Computed values

formula & system & theory & remark & O 1s XPS shift, initial-state part (ref. O bonded to O in O3 gas) [eV] \\
\hline
(101) surface of α-cristobalite SiO2 with a single-silanol density of 4.9 nm⁻² & O atom (in C3H9O3Si; bonded to O and Si; accepting an H bond from O) of the adsorbed product of the step O-SiMe3* + O3 → O-SiMe2(OOOMe)* (earlier: SiMe3(NMe2) binds at O-H and loses NMe2 as HNMe2), surface concentration Γ = 0.61 nm⁻² & r2SCAN ΔSCF on r2SCAN+rVV10 geometries & not checked against measurements; the product may have lower forms & -0.97 \\